Calculated properties

Ba6Bi2NP (space group P2_1/c, monoclinic) | HSE06 hybrid DFT | calculated minimum vertical gap between the valence and conduction bands: 1.19 eV | calculated SOC-corrected band gap: 1.11 eV | calculated smallest direct gap including spin–orbit coupling (SOC): 1.11 eV